Task: estimate the HSE06 result for BaZn2Ni (R-3m).
Answer: softest optical mode frequency at q = 0 (negative if unstable) 45.95 cm^-1

Q: What does PBEsol give for FeRhCu4 (Amm2) (remark: without LO-TO splitting)?
A: The highest-frequency Γ mode without LO–TO splitting is 264 cm^-1.